At the PBE level, Ni$_3$Ag$_3$GaBi (#25) (at 5 GPa) shows a volume of 16 Å^3/atom.
At the PBE level, TaNbO$_5$ (#26) (biaxially strained by +3% in the (010) plane) shows a volume of 19 Å^3/atom.
At the MACE-MPA-0 (machine-learned potential) level, Al$_2$AsSb (#115) (P-4m2 site ordering) shows a volume of 26 Å^3/atom.
According to PBEsol, ZrTaSi$_2$ (#47) has a volume of 16 Å^3/atom.